With r2SCAN, we obtain for NaAgGaF6 [P42nm] an average electron effective mass of 18.00 m_e.

Calculations on TiTa2AlC2 [P63/mmc] with r2SCAN yield a K_0 of 216 GPa.

Calculations on YPtIn₆ [P4/mmm] with r2SCAN yield a L* of 84, a CIE a* of 1, a b* coordinate in CIELAB colour space of -2 and a CIELAB chroma of 2.

With r2SCAN+rVV10, we obtain for ilmenite-type TiSnO3 [R-3] a stiffness coefficient c11 of 187 GPa, a stiffness coefficient c12 of 59.9 GPa, a stiffness coefficient c13 of 10.9 GPa, a stiffness coefficient c33 of 26.6 GPa, a stiffness coefficient c44 of 13.7 GPa and a stiffness coefficient c14 of 1.9 GPa.

Calculations on Zr3Fe8Co [R3m] with r2SCAN yield an electric field gradient (EFG) V_zz at cobalt nuclei of -1.96 ×10²¹ V/m², a (V_xx − V_yy)/V_zz at the Co site of 0.00, a magnitude of C_Q(Co) of 19.9 MHz and a frequency of the uppermost Co NQR line of 4.26 MHz.

Calculations on KSr₂OsO₅ [Immm] with r2SCAN yield an electron effective mass along a of 0.69 m_e, an electron effective mass along [001] of 12 m_e and an electron m* (∥ b) of 32 m_e.

With r2SCAN, we obtain for Nb₁₁W₅ [Pm3̄m] an ε″ (interband, 3 eV) of 21 and an ε″ (interband, 5 eV) of 24.

With r2SCAN+U, we obtain for CsNpO₂(CO₃) [P6₃/mmc] a magnetization M of 0.25 μB/atom.